* CoCp2 adsorbed on bare Ta(110), coverage 0.81 per nm², intact: r²SCAN+rVV10 (remark: partly dissociated, with a bond stretched by over 18%; at best metastable, as a reacted form is lower in r2SCAN+rVV10) d_min(Co_ads-Ta_surf) 2.37 Å, d_min(C_ads-Ta_surf) 2.12 Å, d_min(H_ads-Ta_surf) 2.19 Å, largest adsorption-induced change in Co-C bond length 2.550 Å, largest change in d(C–C) from the free to the adsorbed molecule 0.147 Å, largest adsorption-induced change in C-H bond length 0.043 Å
* CoCp2 adsorbed on bare θ-TaN(0001), ending in Ta, coverage 1.12 per nm², intact: rev-vdW-DF2 (remark: partly dissociated, with a bond stretched by over 18%; the surface is metastable, as it has a lower form) d_min(Co_ads-Ta_surf) 2.40 Å